compound & symmetry & method & result \\
\hline
La2InGe2 & P4/mbm & r2SCAN+rVV10 & shear modulus μ 37 GPa; Young's modulus 92 GPa \\
CoSi4 & I41/amd & DFT (r2SCAN) & magnetic moment per atom 0.00 μB per atom \\